## cubic Pd(111) grown on trigonal SrMg2Sb2(0001)
r2SCAN+rVV10 results
remark: this method failed a lab check: work of separation
work of separation W_sep: 2.23 J m⁻²

## Fm-3m AgCl(110) on Fd-3m Ge(110), fit 3
r2SCAN+rVV10 results
work of separation W_sep: 1.26 J m⁻²
minimum distance across the interface d_min: 2.39 angstrom
interface dipole (ID): 0.467 eV

## V(110)/V-terminated V2AlC(0001) (211 MAX type) stack
r2SCAN+rVV10 results
work of separation W_sep: 5.72 J m⁻²
adhesion work (no more than twice the surface energy of the metal): 5.72 J m⁻²
wetting angle: 17.2 °
interfacial separation: 2.18 angstrom

## hexagonal Pr(0001) grown on trigonal CaIr2P2(0001)
r2SCAN+rVV10 results
remark: this method failed a lab check: work of separation
work of separation W_sep: 2.87 J m⁻²

## cubic KI(100) grown on SiO2(001) [I-42d]
r2SCAN+rVV10 results
work of separation W_sep: 1.01 J m⁻²
minimum distance across the interface d_min: 2.57 angstrom
interface dipole (ID): -2.40 eV

## Pmc21 ScAlN2(010) [wurtzite (10-10)] on R-3c CaCO3(10-14), fit 2
r2SCAN+rVV10 results
work of separation W_sep: 1.82 J m⁻²
minimum distance across the interface d_min: 2.17 angstrom
interface dipole (ID): -1.23 eV

## orthorhombic Ba2PdF6(100) grown on tetragonal ZnSnSb2(100)
r2SCAN+rVV10 results
work of separation W_sep: 0.534 J m⁻²
minimum distance across the interface d_min: 1.97 angstrom
interface dipole (ID): -0.235 eV

## P-3m1 Ni2In3(10-10) on P4/nmm BiOCl(001)
r2SCAN+rVV10 results
remark: this method failed a lab check: work of separation
work of separation W_sep: 0.371 J m⁻²

## Fm-3m Co(100) on P-3m1 SrMg2Bi2(0001), fit 3
r2SCAN+rVV10 results
remark: this method failed a lab check: work of separation
work of separation W_sep: 1.62 J m⁻²

## hexagonal CrSb(0001) grown on InSe(0001) [P63/mmc]
r2SCAN+rVV10 results
remark: this method failed a lab check: work of separation
work of separation W_sep: 1.53 J m⁻²

## cubic Si(100) grown on tetragonal K2MgH4(001)
r2SCAN+rVV10 results
work of separation W_sep: 1.24 J m⁻²
minimum distance across the interface d_min: 1.65 angstrom

## cubic Mg2GeO4(110) grown on cubic GeTe(110)
r2SCAN+rVV10 results
work of separation W_sep: 1.42 J m⁻²
minimum distance across the interface d_min: 1.83 angstrom
interface dipole (ID): 0.497 eV

## tetragonal Sn(110) grown on cubic Ir(111), fit 2
r2SCAN+rVV10 results
work of separation W_sep: 3.09 J m⁻²
minimum distance across the interface d_min: 2.61 angstrom
contact potential difference Φ(Sn) − Φ(Ir): -1.10 eV

## Pnma Cr3C(010) on C2/c Lu2SiO5(20-1)
r2SCAN+rVV10 results
remark: this method failed a lab check: work of separation
work of separation W_sep: 2.33 J m⁻²

## Ru(0001)/Al2O3(0001) (corundum structure) stack
r2SCAN+rVV10 results
remark: this method failed a lab check: a work of adhesion's change between two substrates
work of separation W_sep: 1.29 J m⁻²
adhesion work (no more than twice the surface energy of the metal): 1.29 J m⁻²
wetting angle: 127 °

## orthorhombic La2TiO5(001) grown on InSe(0001) [P63/mmc]
r2SCAN+rVV10 results
work of separation W_sep: 0.211 J m⁻²
minimum distance across the interface d_min: 3.25 angstrom
interface dipole (ID): -0.547 eV